First-principles data

* C2SiZr (P3m1): PBEsol average volume per atom 13.1 Å³/atom